AlTaP2Cl2 (space group No. 10) by WC (remark: doubtful) → density of states N(E) averaged over approximately EF ± 0.2 eV 0.485 states/eV per atom
TiWO4 (space group No. 65), under biaxial strain of +2.4% in the (001) plane, other dimensions fixed by PBE → density of states N(E) averaged over approximately EF ± 0.2 eV 0.658 states/eV per atom, average in-plane stress (tensile positive) 11.30 GPa
TiNb2N3 (space group I4/mmm) by LAK → density of states N(E) averaged over approximately EF ± 0.2 eV 0.469 states/eV per atom
LiPSe2 (space group P4/mmm) by PBE (remark: doubtful) → density of states N(E) averaged over approximately EF ± 0.2 eV 0.282 states/eV per atom
Nb2MoReSeS7, sheet, +3% biaxial strain in its plane by revPBE → density of states N(E) averaged over approximately EF ± 0.2 eV 0.231 states/eV per atom
InNaO (space group P4/mmm), -1.2% biaxial strain in the (001) plane by r2SCAN → density of states N(E) averaged over approximately EF ± 0.2 eV 0.190 states/eV per atom, mean carrier speed at the Fermi energy 6.331 10⁵ m/s
LaHfPt2 (space group No. 38) by SCAN → density of states N(E) averaged over approximately EF ± 0.2 eV 0.563 states/eV per atom, mean carrier speed at the Fermi energy 4.790 10⁵ m/s
YNbSe2Te2 (space group No. 187), 4 GPa by LDA (VWN) → density of states N(E) averaged over approximately EF ± 0.2 eV 0.955 states/eV per atom
TiSe2, sheet by PBE → density of states N(E) averaged over approximately EF ± 0.2 eV 0.273 states/eV per atom, in-plane ⟨Y2D⟩ 58.08 N/m
Cr3Fe3Sn2 (space group No. 187), +2% strain along [0001], no Poisson relaxation by PBE → density of states N(E) averaged over approximately EF ± 0.2 eV 0.679 states/eV per atom, spin polarization ratio near the Fermi energy 20.36 %, largest on-site spin moment 2.277 μ_B, strain-induced change in total energy 4.605 meV per atom, uniaxial stress (tension positive) 5.231 GPa
TaNbCN (space group No. 156) by r2SCAN → density of states N(E) averaged over approximately EF ± 0.2 eV 0.508 states/eV per atom, mean carrier speed at the Fermi energy 3.778 10⁵ m/s
Mn2FeNi5 (space group No. 47) by PBE → density of states N(E) averaged over approximately EF ± 0.2 eV 0.994 states/eV per atom, spin polarization ratio near the Fermi energy 21.36 %, largest on-site spin moment 2.841 μ_B